Computed values

| compound | space group | system | functional | remark | result |
|---|---|---|---|---|---|
| YInN2 | Pmn21 | - | DFT-PBEsol | - | compression modulus 124 GPa |
| ordered LaAl₀.₂₅Ga₀.₇₅ | #8 | +2% equibiaxial strain in (001), other strain components zero | DFT-r2SCAN | - | lowest zone-centre optic mode frequency (negative when imaginary) 65.35 cm^-1 |
| SrMgAl₃ | #119 | - | SevenNet-0 (machine-learned potential) | without LO-TO splitting | highest-frequency Γ mode without LO–TO splitting 302 cm^-1 |
| PNO2F6 | C2/m | at 3 GPa | r2SCAN+D3(BJ) | without LO-TO splitting | highest-frequency Γ mode without LO–TO splitting 2449 cm^-1 |
| GaB₄P₄Sb | #82 | - | DFT-PBEsol | - | direction-averaged optical dielectric constant 11.16; orientationally averaged refractive index in the long-wavelength limit 3.341 |
| Pb₂ZrNbO₆ | #160 | - | DFT-PBEsol | - | average volume per atom 14 Å³/atom |
| Sr₂SnI₆ | #12 | - | SCAN+rVV10 | - | effective mass of electrons 0.67 m0 |
| Cu₂InGaSe₂S₂ | #42 | -0.75% [010] uniaxial strain | DFT-r2SCAN | - | longest Se–neighbour distance in the first coordination sphere 2.586 Å; avg. transverse strain εT 0.225 % |
| Pd₅GeP | #123 | - | DFT-PBEsol | without LO-TO splitting | highest-frequency Γ mode without LO–TO splitting 347 cm^-1 |
| LiTiPtIn | #216 | - | HSEsol | - | theoretical min. direct gap 1.924 eV |
| Au₄CuGa | #65 | - | DFT-PBEsol | without LO-TO splitting | highest-frequency Γ mode without LO–TO splitting 182 cm^-1 |
| YOI | #166 | - | DFT (LDA) | - | average volume per atom 22 Å³/atom |